pristine TiN(100), ordered monolayer of the carboxylic acid C7HF5O2 (R-COOH → RCOO* + ½ H2, R = pentafluorophenyl), 2-molecule cell, 3.2 molecules/nm²; BEEF-vdW on rev-vdW-DF2 geometries (remark: not checked against measurements); SAM formation energy per molecule vs the unfunctionalized surface and gas-phase precursor (negative if exothermic): -2.42 eV; work function of the unfunctionalized surface: 3.14 eV
Al(CH2CHCH2)(C2H5)2 adsorbed on Al-terminated Ni2Al3(10-11); rev-vdW-DF2; shortest adsorbate-surface Al-Al bond length: 2.67 Å; d_min(C–Al), adsorbate C to surface Al: 2.04 Å; longest Al-C bond length in the adsorbate: 2.32 Å; r_max(C–C), adsorbate-internal bonds: 1.55 Å